[DFT-r2SCAN] cupric molybdate [Cmcm]: net magnetization = 0.00 μ_B/atom
[DFT-r2SCAN] TaMnCoRu [F-43m]: net magnetization = 1.25 μ_B/atom
[r2SCAN+U] CaNi3(CO3)4 [R32]: net magnetization = 0.10 μ_B/atom
[DFT-r2SCAN] MgZr3Co2 [P4/mmm]: net magnetization = 0.00 μ_B/atom
[DFT-r2SCAN] BaFePu2N4 [Cmcm]: net magnetization = 0.50 μ_B/atom
[r2SCAN+U] BiCo2F9 [C2]: net magnetization = 0.00 μ_B/atom
[r2SCAN+U] CsCeCrO4 [Imma]: net magnetization = 0.43 μ_B/atom
[DFT-r2SCAN] Mn2Co2NiIrGa2 [P-4m2]: net magnetization = 1.17 μ_B/atom
[DFT-r2SCAN] Sc2HfRu3Ge3 [Amm2]: net magnetization = 0.00 μ_B/atom
[DFT-r2SCAN] ScTa3Mn8 [Cm]: net magnetization = 0.45 μ_B/atom
[r2SCAN+U] lithium cobalt orthosilicate [Pna2_1]: net magnetization = 0.00 μ_B/atom
[DFT-r2SCAN] Sr2Ca5Ni2 [Cmce]: net magnetization = 0.00 μ_B/atom